Calculated properties

cubic BP(110)/cubic GaAs(110) stack by r²SCAN+rVV10 -> work of separation W<sub>sep</sub> 1.55 J/m², shortest nearest-neighbour distance across the interface 2.06 Å, dipole potential step across the interface 0.93 eV